Simulation summary

[a mean-field microkinetic model on r2SCAN+rVV10//rev-vdW-DF2 (worse than guessing on published processes)] ruthenium deposition on Ru(0001) via successive CpRuMe(CO)2 and HCHO thermal ALD half-cycles, doses: 10 Pa for 2 s then 100 Pa for 10 s, with 5 s purges (remark: this model missed its lab check; the model has no sink for the precursor's carbon, so any that stays limits growth; no growth of Ru, with solid C favoured; that may be false, as this functional puts deposition too far uphill): net growth per cycle of ruthenium at a deposition temperature of 200 °C = 0.00 atoms/nm², net growth per cycle of ruthenium at a deposition temperature of 300 °C = 0.00 atoms/nm², net growth per cycle of ruthenium at a deposition temperature of 400 °C = 0.00 atoms/nm²